Task: estimate the r2SCAN, for the best-conducting or the mean polarisation result for Mg2Ga4Sn (space group I4/mmm).
Answer: lowest plasmon energy for the electric field along the most conductive direction or averaged over directions 13.55 eV

Task: estimate the r²SCAN result for Ir2AlSb3Te2 (space group Pc).
Answer: bulk modulus B 100 GPa

Q: What does r²SCAN give for Ti2TaSb (space group P42/mmc) (remark: the magnetic order is undecided)?
A: The largest atomic magnetic moment is 0.54 μ_B, the saturation magnetic polarisation Js is 0.27 T, the abs(P(EF)) is 31 % and the lowest energy among non-FM spin configurations, referenced to FM is 3.7 meV per magnetic atom.

Task: estimate the r2SCAN+D3 result for the (1-12) surface of Sr2HgTaO6 (space group P-1).
Answer: surface energy 1.00 J/m^2

Task: estimate the r2SCAN+rVV10 result for Ba2HfNbO6 (space group Fm-3m).
Answer: bulk modulus B 182 GPa

Task: estimate the r²SCAN result for Mn5Fe4Ge2Se5 (space group I4/mmm) (remark: the magnetic order is undecided).
Answer: magnetic moment per atom 0.94 μB/atom

Task: estimate the HSE06 with spin-orbit coupling where it matters, at 300 K result for MoSe2 (space group P63mc) (carriers: electrons).
Answer: density of states effective mass for electrons mde with the HSE06 hybrid functional 1.93 m_e

Task: estimate the r²SCAN result for the (312) surface of ScZr4Os5 (space group P4/m).
Answer: surface energy 2.82 J/m^2

Task: estimate the an optimally tuned hybrid (PBE-based, with a spin-orbit correction) result for ordered Hg0.5Zn0.5Te (space group I-42d).
Answer: calculated band gap indirectness (E_dir − Eg) from the optimally tuned hybrid 0.00 eV

Task: estimate the r²SCAN result for LiSnBi3 (space group R3m).
Answer: magnetic moment per atom 0.00 μB/atom

Task: estimate the r²SCAN result for Li2SmScFe2H12 (space group I-42d).
Answer: volume per atom 7.8 Å3/atom

Q: What does r²SCAN give for SrRh2O4 (space group P21/m)?
A: The bulk modulus B is 135 GPa.

Task: estimate the GGA-PBEsol result for Sc5MgOs4 (space group P4/m).
Answer: volume per atom 17.0 Å3/atom

Q: What does r2SCAN's bands fitted to HSE06's (with spin-orbit coupling) give for Ag3Sn2Si3P6 (space group I-43m) (temperature: 600, bands: hse06, carriers: holes, doping: 19)?
A: The band-gap energy of the bands employed, from HSE06 with spin-orbit coupling (SOC) is 0.46 eV.

Task: estimate the HSE result for Lu3Au3Bi4 (space group I-43d).
Answer: calculated bandgap 0.61 eV

Task: estimate the r²SCAN result for HfAl2Si (space group I4/mmm).
Answer: density 6.66 g cm⁻³, energy above the convex hull of competing phases 34 meV atom⁻¹, cohesive energy per atom 4.98 eV per atom and DOS(EF) 0.36 per eV per atom